Calculated properties

formula  case  functional  length of the shortest adsorbate-to-surface C-Ru bond [Å]  length of the shortest adsorbate-to-surface N-Ru bond [Å]  length of the shortest adsorbate-to-surface Zr-O bond [Å]  length of the shortest adsorbate-to-surface H-Ru bond [Å]  largest Δd(Zr-N) on adsorption [Å]  largest Δd(C-N) on adsorption [Å]
Zr(NEtMe)4 adsorbed on Ru(0001), with a quarter layer of O in hcp hollows (2×2)  coverage 0.57 per nm², intact  r2SCAN+rVV10  2.61  2.23  2.12  2.04  0.208  0.041